DFT results

According to PBEsol, a (010) slab of ordered WGe0.5Si1.5 (Cmmm, #65) (7.9-Å-thick slab) has a surface energy of 2.38 J m-2. At the PBE+D3(BJ) level, P substituting for Se (site 2 of 3) in WMoSSe3 (Pmn21) (16.7% P) shows a lattice parameter a of 3.248 Å, a b lattice parameter of 12.23 Å, a unit-cell edge length c of 5.619 Å, an average bond length at the dopant site (3 nearest neighbors) of 2.417 Å and a relative change in volume per atom of -3.198 %.